First-principles data

HSE06 gives the (110) surface of ScHfN2 (P4/mmm) (9.0 Å film) a calculated band gap of 0.00 eV.
PBEsol+DMFT predicts that the (10-11) rhombohedral Fe3Ga2 surface (R-3m) (4.2 Å film) has a calculated band gap of 0.00 eV.